Simulation summary

Formula & Symmetry & Theory & Remark & Energy of mixing from La2S3 and Al2S3 in the R-3c structure [meV/atom] \\
\hline
LaAlS3 & R-3c & OFR2 & doubtful: the cell and its end members may not have kept one structure & 13.54 \\